Simulation summary

## SrAlN in P4/nmm
DFT-PBEsol results
atomic volume: 18.2 Å³/atom

## MgZnSn₂As₄ in I4̄, -1% isotropic strain within the (100) plane
DFT (LDA) results
atomic volume: 25.8 Å³/atom

## Pb7S2Se2Te3 in C2/m
DFT-HSE06 results
enthalpy of formation: -0.52 eV atom⁻¹

## Ti₂Ru₃Sb₂ in R3m
DFT-r2SCAN results
wavenumber of the lowest-lying optical phonon at the Brillouin zone centre (negative if imaginary): 118.5 cm-1

## YZrSn₄ in F4̄3m
SOGGA11 results
remark: without LO-TO splitting
maximum zone-center phonon frequency (no LO-TO splitting): 198 cm-1

## Hf₃PbO₈ in Immm, -2% isotropic strain within the (001) plane
rev-vdW-DF2 results
atomic volume: 12.4 Å³/atom

## Zn7P in Fm-3m
PET-MAD-S 1.6 (machine-learned potential) results
remark: without LO-TO splitting
maximum zone-center phonon frequency (no LO-TO splitting): 195 cm-1

## GaAl3N3As in Cm
DFT-PBEsol results
enthalpy of formation: -0.67 eV atom⁻¹